## ordered BiSbSe$_{0.75}$S$_{0.75}$Te$_{1.5}$ (space group Pm)
revPBE+D3 results
remark: doubtful: it includes the strain energy of another functional's geometry
energy of mixing from Bi2Sb2S3Te3 and Bi2Sb2Se3Te3 in the R3m structure: 3.703 meV/atom